First-principles data

MACE-MPA-0 (machine-learned potential) predicts that Zr₂TiTaSi₈ (P2) has a formation energy from the elements of -0.50 eV/atom. PBE+U predicts that CdNiV2O6 (P1) has an a-axis length of 5.104 Å, a lattice constant b of 5.217 Å and a c lattice constant of 5.616 Å. PBE predicts that CuO (P42/mmc) (+3% shear strain between [110] and [001]) has an average nearest-neighbour interatomic distance of 1.954 Å, a minimum first-shell distance around Cu of 1.954 Å and a longest Cu–X distance (X = first-shell neighbor) of 1.962 Å. PBEsol gives WMoSiN (R3m) (P = 1.5 GPa) a volume of 12.1 A^3/atom.